First-principles data

| crystal | functional | remark | result |
|---|---|---|---|
| monoclinic MoTe2(001) on a BaGeF6(11-20) substrate | r2SCAN+rVV10 | this method failed a lab check: work of separation | separation work 0.218 J m-2 |
| rhombohedral Al2O3(01-12) on a hexagonal GaN(10-10) substrate | r2SCAN+rVV10 | - | separation work 1.28 J m-2; minimum atom–atom distance between film and substrate 1.92 angstrom; interface dipole potential -0.279 eV |
| Cr(110)/orthorhombic perovskite-structured SrHfO3(001) interface | r2SCAN+rVV10 | this method failed a lab check: a work of adhesion's change between two substrates | ideal work of separation (W_sep) 2.01 J m-2; work of adhesion (capped at twice the metal surface energy) 2.01 J m-2; Young contact angle θ_Y 111 ° |
| HfB12(110) on a TiNiSn(110) substrate | r2SCAN+rVV10 | this method failed a lab check: work of separation | separation work 3.74 J m-2 |